rev-vdW-DF2 gives an adsorbed F atom on suspended monolayer WS2 (2H phase) under 2% biaxial compression a stable defect charge q (E_F = midgap) of -1 e.

r²SCAN+rVV10 predicts that an adatom of Pt on free-standing monolayer 1T-ZrSe2 has a stable defect charge q (E_F = midgap) of 0.00 e.